Calculations on the strontium silver phosphide SrAgP (P-6m2) with DFT (PBEsol) (remark: doubtful: two programs disagree under PBEsol) yield a room-temperature resistivity of 102.4 μΩ·cm. With DFT (PBEsol), we obtain for Ca2Li3Ga (Cm) a room-temperature resistivity of 51.9 μΩ·cm. Calculations on MoPdZn2 intermetallic (P4/mmm) with DFT (PBEsol) yield a room-temperature resistivity of 14.9 μΩ·cm. Calculations on the tantalum titanium nitride Ta2TiN3 (Cm) with r2SCAN meta-GGA yield a room-temperature resistivity of 39.4 μΩ·cm.